Computed values

When Ni at the Σ5 (210)[001] symmetric tilt grain boundary in bcc Mo (1.13 solute atoms per nm²) is calculated with RPBE (remark: the same calculation in r2SCAN missed its lab check), the most negative segregation energy among the sites, from the most stable site in bulk Mo (negative = attractive) is -1.37 eV.

We ran r2SCAN+rVV10 on Ca-Sn codoped zincblende GaN with 4.17% and 4.17% of the cations replaced, respectively (stress-free, one quasi-random Ga44Ca2Sn2N48 cell) and found that its ECN(N) is 3.9 and its mean bond distance of N to its bonded neighbours is 1.956 angstrom.

When the Si_{Ga}–Ca_{Ga} pair in wurtzite gallium nitride in P63mc (charge 0, C1 symmetry, local vibrational mode: the 5th highest of 9, mostly of atoms other than the defect's Si, in a phonon gap) is calculated with r²SCAN, the fraction of the mode's kinetic energy on one N atom 1.80 Å from the defect Si atom is 0.36, the fraction of the mode's kinetic energy on one N atom 1.79 Å from the defect Si atom is 0.17, the fraction of the mode's kinetic energy on one N atom 1.72 Å from the defect Si atom is 0.14, the fraction of the mode's kinetic energy on one N atom 1.78 Å from the defect Si atom is 0.04, the fraction of the mode's kinetic energy on a nearby Ca atom is 0.03 and the fraction of the mode's kinetic energy on a nearby N atom is 0.02.

When the aqueous cleavage of the Si-H bond of SiH2(NH2)-H (a cluster model of hydrogen-rich nitride or polysilazane) by HF (3 further explicit waters, etchant at 1 mol/L, associative path) is calculated with DLPNO-CCSD(T)/CBS//B3LYP-D4 plus ωB97M-V/SMD solvation (remark: this method missed its lab check), the free energy of the product complex with respect to the isolated reactants at 25 °C is -127.7 kJ mol⁻¹.